LiAlSi (F-43m) by r2SCAN => formation energy per atom -0.25 eV/atom